Crystal, Space group, System, Theory, Result
Sr5Al2As6, Pbam, at 600 K, r2SCAN+rVV10, frequency at 50% cumulative lattice thermal conductivity for 100 nm grains 50 cm^-1; frequency at 90% cumulative lattice thermal conductivity for 100 nm grains 124 cm^-1
DyZn2, Imma, -, DFT-r2SCAN, average on-site IFC (Dy) 82 N/m; average on-site IFC (Zn) 81 N/m
ordered BaZr0.75Ti0.25O3, P4/mmm, -, DFT-r2SCAN, volumetric elastic modulus 166 GPa
olivine-type LiScSiO4, -, electrons as charge carriers, r2SCAN + SOC, thermopower at 600 K for a doping level of 1e+18 cm⁻³ -801 μV/K; thermopower at 600 K for a doping level of 1e+19 cm⁻³ -603 μV/K; thermopower at 600 K for a doping level of 1e+20 cm⁻³ -406 μV/K; thermopower at 600 K for a doping level of 1e+21 cm⁻³ -216 μV/K
Sr2Zr7O16, R-3, at 600 K, DFT-r2SCAN, cutoff frequency for 50% of the phonon heat transport 76 cm^-1; cutoff frequency for 90% of the phonon heat transport 167 cm^-1
LiAlSe2, Pna21, electrons as charge carriers, HSE06 + SOC, thermopower at 600 K for a doping level of 1e+18 cm⁻³ -498 μV/K; thermopower at 600 K for a doping level of 1e+19 cm⁻³ -315 μV/K; thermopower at 600 K for a doping level of 1e+20 cm⁻³ -199 μV/K; thermopower at 600 K for a doping level of 1e+21 cm⁻³ -89 μV/K
ordered CdSe0.8S0.2, P3m1, at 300 K, r2SCAN+rVV10, median free path ℓ of the phonons that carry heat 84 nm; median velocity of the phonons responsible for heat conduction 1.5 km s⁻¹; median lifetime of heat-carrying phonons 46 ps
CsCoScSe3, Cmcm, -, r2SCAN+rVV10, phonon contribution to the Helmholtz free energy (T = 50 K) 25 meV/atom; phonon contribution to the Helmholtz free energy (T = 100 K) 20 meV/atom; phonon contribution to the Helmholtz free energy (T = 200 K) -4 meV/atom; phonon contribution to the Helmholtz free energy (T = 298 K) -40 meV/atom; phonon contribution to the Helmholtz free energy (T = 600 K) -191 meV/atom; phonon contribution to the Helmholtz free energy (T = 1000 K) -451 meV/atom